Computed values

revTPSS run on SrBaPb₂S₆ [No. 121] (remark: doubtful) finished: density of states within about 0.2 eV of the Fermi energy = 0.042 states/eV per atom